First-principles data

gaseous NH, name: imidogen by binary-encounter-Bethe (BEB) theory on Hartree-Fock orbitals with an ωB97M-V threshold (remark: not checked against measurements) -> total electron-impact ionization cross section Q_ion(200 eV) 1.65 Å², total electron-impact ionization cross section Q_ion(500 eV) 1.01 Å², total electron-impact ionization cross section Q_ion(1000 eV) 0.622 Å²
gaseous Si(CF3)4, name: tetrakis(trifluoromethyl)silane by binary-encounter-Bethe (BEB) theory on Hartree-Fock orbitals with an ωB97M-V threshold (remark: not checked against measurements; its ionization threshold is unsure) -> total electron-impact ionization cross section Q_ion(200 eV) 16.9 Å², total electron-impact ionization cross section Q_ion(500 eV) 11.5 Å², total electron-impact ionization cross section Q_ion(1000 eV) 7.41 Å²
gaseous N2F4, name: tetrafluorohydrazine by binary-encounter-Bethe (BEB) theory on Hartree-Fock orbitals with an ωB97M-V threshold (remark: not checked against measurements) -> total electron-impact ionization cross section Q_ion(200 eV) 6.26 Å², total electron-impact ionization cross section Q_ion(500 eV) 4.25 Å², total electron-impact ionization cross section Q_ion(1000 eV) 2.74 Å²
gaseous GeF2Cl2, name: dichlorodifluorogermane by binary-encounter-Bethe (BEB) theory on Hartree-Fock orbitals with an ωB97M-V threshold (remark: not checked against measurements) -> total electron-impact ionization cross section Q_ion(200 eV) 7.93 Å², total electron-impact ionization cross section Q_ion(500 eV) 4.85 Å², total electron-impact ionization cross section Q_ion(1000 eV) 2.99 Å²
gaseous SiF2Cl2, name: dichlorodifluorosilane by binary-encounter-Bethe (BEB) theory on Hartree-Fock orbitals with an ωB97M-V threshold (remark: not checked against measurements) -> total electron-impact ionization cross section Q_ion(200 eV) 7.78 Å², total electron-impact ionization cross section Q_ion(500 eV) 4.76 Å², total electron-impact ionization cross section Q_ion(1000 eV) 2.94 Å²
gaseous CF3OCHF2, name: difluoromethyl trifluoromethyl ether by binary-encounter-Bethe (BEB) theory on Hartree-Fock orbitals with an ωB97M-V threshold (remark: not checked against measurements) -> total electron-impact ionization cross section Q_ion(200 eV) 8.18 Å², total electron-impact ionization cross section Q_ion(500 eV) 5.55 Å², total electron-impact ionization cross section Q_ion(1000 eV) 3.58 Å²
gaseous GaFCl2, name: dichlorofluorogallium by binary-encounter-Bethe (BEB) theory on Hartree-Fock orbitals with an ωB97M-V threshold (remark: not checked against measurements) -> total electron-impact ionization cross section Q_ion(200 eV) 7.44 Å², total electron-impact ionization cross section Q_ion(500 eV) 4.66 Å², total electron-impact ionization cross section Q_ion(1000 eV) 2.93 Å²
gaseous GeF3Cl, name: chlorotrifluorogermane by binary-encounter-Bethe (BEB) theory on Hartree-Fock orbitals with an ωB97M-V threshold (remark: not checked against measurements) -> total electron-impact ionization cross section Q_ion(200 eV) 6.74 Å², total electron-impact ionization cross section Q_ion(500 eV) 4.30 Å², total electron-impact ionization cross section Q_ion(1000 eV) 2.70 Å²
gaseous W(CF3)F5, name: pentafluoro(trifluoromethyl)tungsten by binary-encounter-Bethe (BEB) theory on Hartree-Fock orbitals with an ωB97M-V threshold (remark: not checked against measurements; its ionization threshold is unsure; Hartree-Fock's electronic state may differ from DFT's) -> total electron-impact ionization cross section Q_ion(200 eV) 11.1 Å², total electron-impact ionization cross section Q_ion(500 eV) 7.58 Å², total electron-impact ionization cross section Q_ion(1000 eV) 4.90 Å²
gaseous BrF5, name: bromine pentafluoride by binary-encounter-Bethe (BEB) theory on Hartree-Fock orbitals with an ωB97M-V threshold (remark: not checked against measurements) -> total electron-impact ionization cross section Q_ion(200 eV) 7.00 Å², total electron-impact ionization cross section Q_ion(500 eV) 4.74 Å², total electron-impact ionization cross section Q_ion(1000 eV) 3.05 Å²
gaseous B2H6, name: diborane by binary-encounter-Bethe (BEB) theory on Hartree-Fock orbitals with an ωB97M-V threshold (remark: not checked against measurements) -> total electron-impact ionization cross section Q_ion(200 eV) 4.32 Å², total electron-impact ionization cross section Q_ion(500 eV) 2.47 Å², total electron-impact ionization cross section Q_ion(1000 eV) 1.48 Å²
gaseous TiF2Cl2, name: dichlorodifluorotitanium by binary-encounter-Bethe (BEB) theory on Hartree-Fock orbitals with an ωB97M-V threshold (remark: not checked against measurements; Hartree-Fock's electronic state may differ from DFT's) -> total electron-impact ionization cross section Q_ion(200 eV) 8.41 Å², total electron-impact ionization cross section Q_ion(500 eV) 5.21 Å², total electron-impact ionization cross section Q_ion(1000 eV) 3.24 Å²
gaseous WF5(NCO), name: pentafluoro(isocyanato)tungsten by binary-encounter-Bethe (BEB) theory on Hartree-Fock orbitals with an ωB97M-V threshold (remark: not checked against measurements; Hartree-Fock's electronic state may differ from DFT's) -> total electron-impact ionization cross section Q_ion(200 eV) 10.5 Å², total electron-impact ionization cross section Q_ion(500 eV) 7.04 Å², total electron-impact ionization cross section Q_ion(1000 eV) 4.51 Å²
gaseous CrOF3, name: trifluorooxochromium by binary-encounter-Bethe (BEB) theory on Hartree-Fock orbitals with an ωB97M-V threshold (remark: not checked against measurements; its ionization threshold is unsure; Hartree-Fock's electronic state may differ from DFT's) -> total electron-impact ionization cross section Q_ion(200 eV) 6.09 Å², total electron-impact ionization cross section Q_ion(500 eV) 4.19 Å², total electron-impact ionization cross section Q_ion(1000 eV) 2.71 Å²
gaseous CF3O, name: trifluoromethoxy radical by binary-encounter-Bethe (BEB) theory on Hartree-Fock orbitals with an ωB97M-V threshold (remark: not checked against measurements) -> total electron-impact ionization cross section Q_ion(200 eV) 4.96 Å², total electron-impact ionization cross section Q_ion(500 eV) 3.38 Å², total electron-impact ionization cross section Q_ion(1000 eV) 2.18 Å²
gaseous SO3, name: sulfur trioxide by binary-encounter-Bethe (BEB) theory on Hartree-Fock orbitals with an ωB97M-V threshold (remark: not checked against measurements) -> total electron-impact ionization cross section Q_ion(200 eV) 5.07 Å², total electron-impact ionization cross section Q_ion(500 eV) 3.25 Å², total electron-impact ionization cross section Q_ion(1000 eV) 2.04 Å²